Computed values

| Formula | Case | Method | Remark | Result |
|---|---|---|---|---|
| α-cristobalite SiO$_2$(101) with 4.9 Q3 silanols per nm² | etch step (*O)3SiF + FNO(g) → (*O)2SiF2 + *ONO (FNO breaking the Si-O back bond), surface area of 1.63 nm² per cell | ωB97M-V//r²SCAN+rVV10 | r2SCAN+rVV10 missed its lab check on barriers; a lower path may exist | activation barrier relative to the adsorbed state 0.87 eV; energy of the transition state relative to the isolated reactants 0.41 eV; backward reaction barrier 0.15 eV; highest overall barrier between any state and a later state on the energy profile 0.87 eV |
| H-passivated Si(110) | reaction SiHCl(g) + H* → SiH2Cl* (insertion in a surface bond) at a surface Si atom, A = 1.25 nm² per surface cell | HSE06-D3(BJ)//r²SCAN+rVV10 | not checked against measurements | activation barrier relative to the adsorbed state 0.15 eV; apparent activation energy (TS relative to the separated reactants) -0.71 eV; backward reaction barrier 1.83 eV |
| amorphous Si3N4 with 4.3 NH2 and 4.3 NH per nm² | reaction N-H* + Si(nPr)Cl3 → N-Si(nPr)Cl2* + HCl (Si(nPr)Cl3 = trichloro(propyl)silane), 1.16 nm² cell | optB88-vdW//r²SCAN+rVV10 | r2SCAN+rVV10 missed its lab check on barriers; its edge-sharing tetrahedra may be unusually reactive; one patch of a glass that a learned potential made; the slab has a lower form | activation energy from the adsorbed state 0.54 eV; apparent barrier (transition state vs. separated reactants) -0.28 eV |
| Si(111) surface with all other surface sites capped by H | reaction Br* + H* → HBr(g) (recombinative desorption) at two neighbouring top atoms (Ge-Br and Ge-H), A = 1.15 nm² per surface cell | r²SCAN+rVV10 | this method missed its lab check on barriers | forward reaction barrier, E$_a$,fwd 2.40 eV; reverse barrier height with respect to the products in their adsorbed state 0.02 eV; energetic span of the reaction path, desorption included (largest rise from any state to a later one) 2.67 eV |